DFT results

crystal  symmetry  functional  result
Al<sub>3</sub>NP<sub>2</sub>  P3m1, #156  PET-OMat-S (machine-learned potential)  lowest optical phonon at the zone centre (negative if imaginary) 90.13 cm⁻¹
HfTaC  P3m1, #156  r2SCAN meta-GGA  resistivity times mean free path, ρλ (in the basal plane) 9.398 10⁻¹⁶ Ω m²; resistivity times mean free path, ρλ (along c) 8.165 10⁻¹⁶ Ω m²